Computed values

r2SCAN+rVV10 + harmonic transition-state theory on rescaled r2SCAN geometries and vibrations predicts that I diffusing interstitially in cubic cobalt silicide (CoSi) [P2$_{1}$3] (I replacing Si at rest, the Si atom kicked out, gas reference I2 at 1 bar, dilute, no compounds formed) (remark: not checked against measurements; the small cell strains the interstitial, raising its energy; the small cell strains the saddle, raising its energy; one saddle of the network is mostly a move of host atoms, with an assumed prefactor) has a log10 P (permeability in atoms/m/s, T = 100 °C) of -185.1, a log10 P (permeability in atoms/m/s, T = 400 °C) of -95.5 and a log10 P (permeability in atoms/m/s, T = 800 °C) of -53.8.

RPBE + harmonic transition-state theory on rescaled r2SCAN geometries and vibrations gives N migration by the interstitial mechanism in Ag [Fm-3m] (under 1 bar each of NH3 and H2, as if the solution stayed dilute and no compound formed) (remark: the same calculation in r2SCAN missed its lab check on diffusivities) a log10 P (permeability in atoms/m/s, T = 100 °C) of -37.2, a log10 P (permeability in atoms/m/s, T = 400 °C) of -9.9 and a log10 P (permeability in atoms/m/s, T = 800 °C) of 3.0.

r2SCAN + harmonic transition-state theory gives F diffusing interstitially in hexagonal niobium nitride (NbN) [P$\bar{6}$m2] (fastest direction: [001], at 1 bar HF and 1 bar H$_{2}$, dilute limit, compound formation neglected) (remark: not checked against measurements) a log10 P (permeability in atoms/m/s, T = 100 °C) of -67.7, a log10 P (permeability in atoms/m/s, T = 400 °C) of -29.8 and a log10 P (permeability in atoms/m/s, T = 800 °C) of -12.1.

PBEsol + harmonic transition-state theory on rescaled r2SCAN geometries and vibrations predicts that H diffusing interstitially in cubic tungsten nitride (WN) [Pm$\bar{3}$m] (without tunneling correction, p(H$_{2}$) = 1 bar, dilute limit assumed, compound formation ignored) (remark: not checked against measurements; beyond the dilute limit, so only a formal value) has a log10 P (permeability in atoms/m/s, T = 100 °C) of -0.5.

RPBE + harmonic transition-state theory on rescaled r2SCAN geometries and vibrations gives F migration by the interstitial mechanism in VN [P-6m2] (on the way F takes a site of N and pushes that atom out, in the fastest direction, nearly isotropic, under 1 bar of F2, as if the solution stayed dilute and no compound formed) (remark: not checked against measurements; a lower path may have been missed) a log10 P (permeability in atoms/m/s, T = 100 °C) of -64.1, a log10 P (permeability in atoms/m/s, T = 400 °C) of -27.4 and a log10 P (permeability in atoms/m/s, T = 800 °C) of -10.4.

RPBE + harmonic transition-state theory on rescaled r2SCAN geometries and vibrations predicts that S diffusing interstitially in cubic intermetallic ScAl [Pm$\bar{3}$m] (P_S$_{2}$ = 1 bar, hypothetical dilute solution with compound formation suppressed) (remark: not checked against measurements; the whole cell distorts at a saddle, so it may depend much on the cell's size; beyond the dilute limit, so only a formal value) has a log10 P (permeability in atoms/m/s, T = 100 °C) of 13.4, a log10 P (permeability in atoms/m/s, T = 400 °C) of 15.3 and a log10 P (permeability in atoms/m/s, T = 800 °C) of 16.3.

PBEsol + harmonic transition-state theory on rescaled r2SCAN geometries and vibrations gives F diffusing interstitially in trigonal intermetallic Ni$_{2}$Al$_{3}$ [P$\bar{3}$m1] (fastest direction, in the (001) plane, at 1 bar F$_{2}$, assuming a dilute solution and no compound formation) (remark: not checked against measurements; the barrier within one plane is at rougher settings; one saddle of the network is mostly a move of host atoms, with an assumed prefactor; one hop wasn't confirmed by a DFT saddle, so a barrier may be higher; reaching this path from the most stable site may cost more; beyond the dilute limit, so only a formal value) a log10 P (permeability in atoms/m/s, T = 100 °C) of 37.9, a log10 P (permeability in atoms/m/s, T = 400 °C) of 29.0 and a log10 P (permeability in atoms/m/s, T = 800 °C) of 25.0.